| formula | space group | system | method | result | lab value |
|---|---|---|---|---|---|
| PdAl₂ | Fm3̄m | - | r2SCAN+rVV10 | density of states within about 0.2 eV of the Fermi level 0.367 states/eV per atom; mean Fermi velocity 11.07 10⁵ m/s | - |
| ordered Ga₀.₇₅Al₀.₂₅N(112̄0) slab | P3m1 | 7.9 Å film | DFT (LDA) | ionization potential 6.08 eV | - |
| TaW₂Mo(010) slab | Cmm2 | 4.5 Å film | DFT (LDA) | density of states within about 0.2 eV of the Fermi level 1.014 states/eV per atom | - |
| CaN₂ | I4/mmm | C_N center, 6.25% C | DFT-r2SCAN | density of states within about 0.4 eV of the Fermi level 0.435 states/eV per atom | - |
| 3R-GaSe | - | - | PET-OMAD-S+D3(BJ) (machine-learned potential) | energy of formation -0.52 eV per atom | GaSe (phase not stated): formation enthalpy -35 kcal/mol (298 K, combustion calorimetry) |
| ordered PbS₀.₈Se₀.₂(112̄0) slab | R3̄m | 4.2 Å film | DFT-PBEsol | mean distance to the nearest neighbour 2.711 Å; distance between the film's outermost nuclei 2.048 Å; shortest distance between two atoms 2.695 Å | - |
| AsPTe3 | C2/m | sheet, 3 layers | PET-OMAD-S+D3(BJ) (machine-learned potential) | cleavage energy 0.93 J/m² | - |
| InGaSe2 | P3m1 | - | PBE+D3(BJ) | calculated smallest direct gap 0.361 eV | - |